DFT results

DFT-HSE06 predicts that Cd3HgZn2Te6 in No. 156 (at 0.5 GPa) has a calculated band gap Eg of 1.11 eV.